DFT results

Crystal & Symmetry & Theory & Heat of formation [eV/atom] \\
\hline
Ca2PaNpO8 & P2/m & r2SCAN & -3.31 \\
YScCr$_2$B$_8$ & Pmc2$_1$ & r2SCAN & -0.71 \\